Simulation summary

formula & space group & theory & result \\
\hline
Zn2SSe & P3m1 & HSE06@PBE & theoretical electronic band gap 2.6 eV \\
TiRuNbN₃ & #156 & r2SCAN & ΔHf -0.9 eV/atom \\